ZnBe₂S₃ (space group Fdd2, #43) was studied in HSE06, where its calculated lowest direct bandgap equals 4.09 eV, its D_calc equals 3.11 g/cc and its decomposition energy (negative if stable) equals 25 meV atom⁻¹. InGeSe₃ (space group P-31m, #162) was studied in HSE06, where its calculated lowest direct bandgap equals 1.71 eV and its calculated band gap including spin-orbit coupling equals 1.21 eV. Within HSE06, LaRhTeO6 (space group P-31c) is found to have a calculated lowest direct bandgap of 4.21 eV, a calculated band gap including spin-orbit coupling of 4.14 eV, a D_calc of 6.32 g/cc and a decomposition energy (negative if stable) of -57 meV atom⁻¹. olivine-type LiMgAsO₄ was studied in HSE06, where its calculated lowest direct bandgap equals 5.85 eV, its calculated band gap including spin-orbit coupling equals 5.85 eV, its D_calc equals 3.73 g/cc and its decomposition energy (negative if stable) equals 7 meV atom⁻¹. Within HSE06, Mg2HgZnSe4 (space group I-42m) is found to have a calculated lowest direct bandgap of 2.09 eV and a calculated band gap including spin-orbit coupling of 1.96 eV. Lu₂TiO₅ (space group Cmcm, #63) was studied in HSE06, where its calculated lowest direct bandgap equals 4.87 eV and its calculated band gap including spin-orbit coupling equals 4.78 eV. Within r2SCANh, Zn₂Ti₃O₈ (space group P6₃mc, #186) is found to have a calculated lowest direct bandgap of 3.77 eV, a D_calc of 4.75 g/cc and a decomposition energy (negative if stable) of 43 meV atom⁻¹. Experiment gives ZnTi1.5O4 (alloy, spinel, Fd-3m) a density of 4.52 g/cm³ (X-ray density). wolframite InNbO₄ was studied in HSE06, where its calculated lowest direct bandgap equals 4.96 eV and its calculated band gap including spin-orbit coupling equals 4.84 eV.